First-principles data

When a Zn atom (bonded to 3 O; to 4 O without the defect; 2.93 Å from the defect) at an O vacancy (charge +2; the missing O was bonded to 1 Ga and 2 Zn; nearest metals Ga at 2.3 Å, Zn at 2.4 Å, Zn at 2.9 Å, Ga at 2.9 Å and Ga at 3.1 Å) in amorphous Ga-Zn mixed oxide with a molar Ga-to-Zn ratio of 1:1 is calculated with LAK on r2SCAN geometries (remark: such values missed their lab check; a learned potential made the glass), the C_Q (e²qQ/h) of ⁶⁷Zn is 49.9 MHz.